DFT results

Within ωB97M-V//ωB97X-D3(BJ), the gas-phase ion-pair formation e⁻ + MoCp2F2 → MoCp2F⁺ + F⁻ + e⁻ (remark: not checked against measurements) is found to have a thermodynamic threshold energy at 0 K of 6.65 eV.

the gas-phase reaction FeBr → Fe + Br was studied in a collision-limit estimate on ωB97M-V//PBE0-D3(BJ) (remark: not checked against measurements; unsure, as CCSD(T) disagrees; a ground state's spin is unsure), where its upper bound on log10(k∞/s⁻¹) at 200 °C equals -15.7, its upper bound on log10(k∞/s⁻¹) at 300 °C equals -10.4 and its upper bound on log10(k∞/s⁻¹) at 400 °C equals -6.6.